{"compound": "Mg2SnSiO6", "space_group": "R3", "system": "-1.5% uniaxial strain along [0001]", "method": "GGA-PBEsol", "mean lateral strain ε_lat [%]": 0.242}
{"compound": "MgAlCH", "space_group": "No. 123", "system": "-1.5% [110] uniaxial strain", "method": "GGA-PBEsol", "mean lateral strain ε_lat [%]": 0.479}
{"compound": "Bi2RuFeO6", "space_group": "No. 146", "system": "-1.6% [0001] uniaxial strain", "method": "r²SCAN", "mean lateral strain ε_lat [%]": 0.363}
{"compound": "LuFe6Ge3Si3", "space_group": "No. 187", "system": "+0.8% [0001] uniaxial strain", "method": "GGA-PBEsol", "mean lateral strain ε_lat [%]": -0.171}
{"compound": "R8 Si", "system": "+0.5% [0001] uniaxial strain", "method": "GGA-PBE", "mean lateral strain ε_lat [%]": -0.089}
{"compound": "MgCd3S4", "space_group": "No. 160", "system": "+0.8% [0001] uniaxial strain", "method": "GGA-PBEsol", "mean lateral strain ε_lat [%]": -0.244}
{"compound": "BaTi2Sb2S", "space_group": "No. 123", "system": "+1.6% [001] uniaxial strain", "method": "GGA-PBEsol", "mean lateral strain ε_lat [%]": -0.316}
{"compound": "BaNi2AsSb", "space_group": "No. 107", "system": "+1.5% [001] uniaxial strain", "method": "GGA-PBEsol", "mean lateral strain ε_lat [%]": -0.441}